DFT results

Zr2ZnC [Cmcm, no. 63]
functional: PET-OMAD-S (machine-learned potential)
volume: 15.9 Å³/atom